Computed values

| formula | case | functional | substitution energy [eV] |
|---|---|---|---|
| rock-salt HfN | hafnium-site tin (SnHf), 1/27 substitution | PET-MAD-S 1.6 (machine-learned potential) | 5.7 |